DFT results

With DFT-HSE06, we obtain for Ba5Ta4O15 (No. 164) (+0.8% [1-100] uniaxial strain) (remark: without LO-TO splitting) a highest-frequency Γ mode without LO–TO splitting of 876 cm-1.

With r²SCAN0, we obtain for Ca6Se3TeS2 (No. 12) a calculated VBM–CBM gap of 3.8 eV.

With DFT-PBEsol, we obtain for In2SnI4 (No. 12) a heat of formation of -0.6 eV/atom.

With DFT-HSE06, we obtain for LiVCoAl (F-43m) (-1.2% biaxial strain in the (001) plane) a calculated smallest valence-to-conduction band gap at the same k-point of 1.275 eV, a strain energy of 3.239 meV atom⁻¹ and an avg. in-plane stress (+ = tension) of -3.797 GPa.

With PET-MAD-S 1.6 (machine-learned potential), we obtain for LaScIr (No. 129) (remark: doubtful: it relaxed to a cell whose proportions differ from the given one's by over 8%) a volume per atom of 24 A^3/atom.

Calculations on MgY3C (No. 221) with HISS+SOC yield a wavenumber of the lowest-lying optical phonon at the Brillouin zone centre (negative if imaginary) of 118.6 cm-1.

Calculations on RbCa2Cl5 (Immm) (at 1.5 GPa) with DFT-r2SCAN yield a static k value of 7.

With SevenNet-0 (machine-learned potential), we obtain for AlIn2GaO4F4 (No. 8) a volume per atom of 14 A^3/atom.

With r²SCAN+D3(BJ)-ATM, we obtain for BaInO6I (P312) (remark: doubtful) a directionally averaged hole effective mass (harmonic mean) of 5.819 m_e.

Calculations on InSbS3 (No. 12) (+0.5% (100) biaxial strain) with r²SCAN+D3(BJ) yield a wavenumber of the lowest-lying optical phonon at the Brillouin zone centre (negative if imaginary) of -31.02 cm-1.

Calculations on PdAu2In (No. 216) with LAK yield a N(E) within ~0.2 eV of EF of 0.333 states/eV per atom, a Fermi velocity averaged over the Fermi surface of 11.61 10⁵ m/s and a total-energy difference E − E_P4/mmm of 21.38 meV atom⁻¹.

Calculations on CaCd4Zn2 (No. 139) with MACE-MPA-0 (machine-learned potential) (remark: without LO-TO splitting) yield a highest-frequency Γ mode without LO–TO splitting of 152 cm-1.

With DFT-PBEsol, we obtain for CaWO4 (No. 88) a wavenumber of the lowest-lying optical phonon at the Brillouin zone centre (negative if imaginary) of 76.67 cm-1.

With MGGAC, we obtain for Mn2FeB2 (No. 65) a N(E) within ~0.2 eV of EF of 0.427 states/eV per atom, a DOS spin polarization near EF of -8.23 % and a largest local magnetic moment (spin contribution) of 2.632 Bohr magnetons.

Calculations on NaF (P63/mmc) with PET-OMat-S+D3(BJ) (machine-learned potential) yield a direction-averaged lattice contribution to the thermal conductivity at room temperature of 15.02 W/m-K, a κ_lat ⊥ c at room temperature of 11.06 W/m-K, a c-axis κ_lat at room temperature of 22.93 W/m-K and a directionally averaged lattice thermal conductivity at room temperature without isotope scattering of 15.02 W/m-K. As measured, NaF (Fm-3m) has a thermal conductivity of 10.5 W/(m K) (273 K, sample pressed at 8000 atm), a thermal conductivity of 10.5 W/(m K) (polycrystal, 273 K, pressed compact) and a thermal conductivity of 21.1 W/(m K) (single crystal, 298 K).

With optB88-vdW, we obtain for InAlGe2 (No. 123) a heat of formation of 0.2 eV/atom.

Calculations on InAl3P3Sb (Pmm2) (+1.5% biaxial strain in the (001) plane) with DFT-HSE06 yield a longest Sb–neighbour distance in the first coordination sphere of 2.618 Å and a strain component in the direction normal to (001) of -1.535 %.

Calculations on Zr5Hg (P4/mmm) (on the lattice of Zr5Zn) with HISS (remark: without LO-TO splitting) yield a highest-frequency Γ mode without LO–TO splitting of 213 cm-1.

With r²SCAN+D3(BJ), we obtain for Rb2Sb2STeSe2 (No. 1) a CBM effective mass of 0.50 m_e.

With DFT-PBEsol, we obtain for W3Te4 (No. 176) (+3% [1-100] uniaxial strain) a N(E) within ~0.4 eV of EF of 0.585 states/eV per atom, a strain energy of 5.351 meV atom⁻¹ and a uniaxial normal stress (compression negative) of 2.299 GPa.

Calculations on MgCdSeS (Pmm2) (-1.5% biaxial strain in the (001) plane) with r²SCAN+D4 yield a volume per atom of 20 A^3/atom.

Calculations on Ta3W5 (No. 65) with DFT-PBEsol (remark: without LO-TO splitting) yield a highest-frequency Γ mode without LO–TO splitting of 211 cm-1.

With PET-OMat-S (machine-learned potential), we obtain for C49 TiSi2 (No. 63) (remark: without LO-TO splitting) a highest-frequency Γ mode without LO–TO splitting of 448 cm-1.

With DFT-HSE06, we obtain for Hf5Zr3O4 (Cm) a heat of formation of -1.8 eV/atom.

Calculations on CaF2-type NiSi2 (+3% uniaxial deformation along [110], cell otherwise fixed) with optB88-vdW (remark: without LO-TO splitting) yield a highest-frequency Γ mode without LO–TO splitting of 293 cm-1.

With GW (G₀W₀@PBE), we obtain for GaAl2As3 (No. 20) a calculated VBM–CBM gap of 1.8 eV.

Calculations on CuNi2InSb (No. 156) with PET-OMat-S (machine-learned potential) yield a Hill shear modulus of 45.03 GPa, a modulus of elasticity (Hill average) of 119.0 GPa, an elastic tensor component C11 of 180.1 GPa, an elastic tensor component C12 of 104.7 GPa, an elastic tensor component C13 of 62.61 GPa and an elastic tensor component C33 of 186.1 GPa.

With DFT-HSE06, we obtain for CdPtH6 (No. 148) a CBM effective mass of 0.32 m_e.

With BEEF-vdW, we obtain for Mg3Au2Ag (No. 123) (at the lattice parameters of Mg3Ir2Ag) a N(E) within ~0.2 eV of EF of 0.264 states/eV per atom.

With PET-MAD-S 1.6 (machine-learned potential), we obtain for RuAsSe (No. 14) (at the lattice parameters of FeAsSe) a wavenumber of the lowest-lying optical phonon at the Brillouin zone centre (negative if imaginary) of 121.1 cm-1.

Calculations on ZrPt2Cu (No. 139) with TM yield a N(E) within ~0.2 eV of EF of 0.396 states/eV per atom and a Fermi velocity averaged over the Fermi surface of 5.499 10⁵ m/s.

Calculations on Ca2ZnNi2 (No. 71) with PET-OMat-S (machine-learned potential) yield a wavenumber of the lowest-lying optical phonon at the Brillouin zone centre (negative if imaginary) of 116.6 cm-1.